Simulation summary

We ran B3PW91 on In7P2As4Sb (space group Cm, #8) (remark: doubtful: the k-mesh, or the interpolation on it, may be too coarse) and found that its theoretical widest gap near the Fermi level is 0.571 eV and its theoretical gap between filled and empty levels is 0.571 eV.
We ran HSEsol on Sr3AsSb (space group Pmmn, #59) and found that its theoretical band gap is 1.4 eV.
We ran r2SCAN-L on SrCaNF (space group R3m) (remark: doubtful) and found that its hole mass (harmonic mean over directions) is 3.223 m_e.
When InGa2TeSe2 (space group Cm, #8) is calculated with DFT (LDA) (remark: doubtful: it includes the strain energy of another functional's geometry), the energy of formation is -0.4 eV per atom.